Calculations on ordered Al0.5Ga0.5O (Cc) with PBEsol yield a mean electronic dielectric constant ε∞ of 4.183 and an isotropically averaged refractive index n(λ → ∞) of 2.045.